First-principles data

| Compound | Case | Functional | Remark | Defect formation energy in charge state 0 [eV] |
|---|---|---|---|---|
| O_i in the interface region of Al2O3 on As-terminated In0.5Ga0.5As(001) | 0.4 Å into the In0.5Ga0.5As from interface 1, the upper As-terminated (001) face of In0.5Ga0.5As against Al2O3, bonded to 3 Al at charge 0, bonded to 3 Al at charge -2, Fermi level at the VBM of In0.5Ga0.5As, against O2 molecules | r²SCAN | one site in one model; the defect moves or rebonds away from this site; not checked against measurements | -2.98 |